Computed values

## AlGa [#62]
DFT (PBEsol) results
average volume per atom: 17.7 A^3/atom

## B2 MgPd
EAM (force field) results
elastic stiffness c11: 93.07 GPa
elastic stiffness c12: 102.1 GPa
elastic stiffness c44: 72.29 GPa